First-principles data

PBEsol run on Hf2 Ir3 Mo1 Ti2 (space group I-4m2, tetragonal), -0.5% biaxial strain in the (001) plane (remark: doubtful: the average over energy may be far from the value at the Fermi level itself, and can even change the other way) finished: density of states within about 0.2 eV of the Fermi level = 0.506 states/eV per atom
PBEsol run on In4 O8 Si1 (space group C2/m, monoclinic), at 4 GPa finished: computed band gap = 1.22 eV
HSE06 run on Cu1 In1 O1 (space group P21/m, monoclinic), at 4.5 GPa finished: density of states within about 0.4 eV of the Fermi level = 0.074 states/eV per atom
MGGAC run on bcc SF6 (space group Im-3m), at 2 GPa finished: computed band gap = 8.14 eV
PET-MAD-S 1.6 (machine-learned potential) run on Ag2 As1 Pd5 (space group I4/mmm, tetragonal) (remark: doubtful: it relaxed to a cell whose proportions differ from the given one's by over 8%) finished: energy of formation = -0.16 eV/atom
AM05 run on LaIr2GaSi (space group I4mm) finished: density of states within about 0.2 eV of the Fermi level = 0.429 states/eV per atom
SG4 run on Ca4O2TeSe (space group Amm2) finished: mean electron mass = 0.33 m_e
PET-OMat-S (machine-learned potential) run on Ti3Nb3Pt2 (space group R32) finished: volume = 16.8 Å³/atom
BEEF-vdW run on Ag4 Eu1 Mg2 (space group I4/mmm, tetragonal) finished: net moment = 1.01 μB/atom
PBEsol run on MgZr2N (space group C2/m) finished: volume = 17.6 Å³/atom
MACE-MPA-0 (machine-learned potential) run on Cu1 Mg7 O8 (space group R-3m, rhombohedral), at 15 GPa finished: volume = 8.9 Å³/atom
AM05 run on As4 Cd2 Ge1 Sn1 (space group Ama2, orthorhombic) (remark: doubtful: it includes the strain energy of another functional's geometry) finished: energy of formation = 0.00 eV/atom
HSE06 run on Mg1 O6 V2 Zr1 (space group R3, rhombohedral), spins ferromagnetic finished: net moment = 0.40 μB/atom
r2SCAN+D3(BJ) run on 1T-SiTe2 (space group P-3m1), -2.4% uniaxial strain along [1-100] finished: mean transverse strain = 1.030 %
r²SCAN run on vacancy-ordered double perovskite Rb2SeBr6 (space group Fm-3m, cubic), at 2 GPa finished: computed smallest direct gap = 2.172 eV
HSE06 run on As1 B6 N1 P4 (space group P3m1, trigonal) finished: energy of formation = -0.26 eV/atom
PBEsol run on Hg6 S5 Te1 (space group C2, monoclinic) finished: volume = 26.7 Å³/atom
PET-OMat-S (machine-learned potential) run on Al6 Co1 Pt1 Ru4 (space group P4/mmm, tetragonal), +1% biaxial strain in the (001) plane finished: volume = 13.6 Å³/atom
r²SCAN run on Rb2 Sb1 Sc1 Te4 (space group P2/m, monoclinic) finished: volume = 36.1 Å³/atom
PET-OMat-S (machine-learned potential) run on Co2 La3 N6 (space group I4/mmm, tetragonal) finished: volume = 13.4 Å³/atom
PET-MAD-S 1.6+D3(BJ) (machine-learned potential) run on HgZnSSe (space group R3m), +1.5% biaxial strain in the (0001) plane (remark: without LO-TO splitting) finished: top optical phonon = 271 cm-1
MACE-MPA-0 (machine-learned potential) run on Au1 Ti1 Zn2 (space group P4/mmm, tetragonal) finished: bulk modulus = 118 GPa
HSE06 run on Ba2TiSnO6 (space group P4/mmm), +1.8% shear strain between [001] and [110] finished: mean electron mass = 0.38 m_e
HSE06 run on Al4 Co5 Si1 (space group P4/mmm, tetragonal) (remark: doubtful) finished: spin polarisation near the Fermi level = 12.55 %
LDA run on Ir1 K1 S2 (space group R-3m, rhombohedral) finished: hole mass (harmonic mean over directions) = 0.803 m_e
rVV10 run on C26H26Br2N2Se3 (space group P-1, triclinic) finished: energy of formation = -0.05 eV/atom
WC run on Bi3 Cd1 Cs1 Mg3 (space group Pmm2, orthorhombic) finished: hole mass (harmonic mean over directions) = 0.174 m_e
SevenNet-0 (machine-learned potential) run on Cd1 O3 Pb1 (space group R-3, rhombohedral) finished: bulk modulus = 107 GPa
PBEsol run on Ag3 Al1 S4 (space group I-42m, tetragonal) finished: energy of formation = -0.31 eV/atom
PET-OMAD-S (machine-learned potential) run on In1 N3 W1 (space group Pmc21, orthorhombic), +3% biaxial strain in the (001) plane finished: volume = 12.8 Å³/atom
HSE06 run on Cd3GeS3Te (space group Amm2) finished: computed band gap = 1.50 eV
MS1 run on In2 Pu1 (space group Cmmm, orthorhombic) (remark: not the ground state) finished: density of states within about 0.4 eV of the Fermi level = 2.421 states/eV per atom, largest spin moment on one atom = 5.301 μB